Calculated properties

LDA run on Ge₉Si₅ in Cm, V_Ge⁰ (site 1 of 9), 42-atom cell, Si-rich (remark: doubtful: it includes the strain energy of another functional's geometry) finished: E_form = 2.92 eV
r2SCAN+rVV10 run on LiFeTi₂O₆ in R3, V_O⁰ (site 2 of 2), 40-atom cell, from the pure elements (remark: not the ground state; doubtful: it includes the strain energy of another functional's geometry) finished: E_form = 4.39 eV
r2SCAN-L run on SrCuGaSi₂ in I-4m2, Cᵢ⁰, 25-atom cell, from the pure elements (remark: doubtful: it includes the strain energy of another functional's geometry) finished: E_form = 1.96 eV
r2SCAN run on Zr₃Ni₄Si₂ in P31m, V_Ni⁰ (12-fold site), 27-atom cell, from the pure elements finished: E_form = 2.36 eV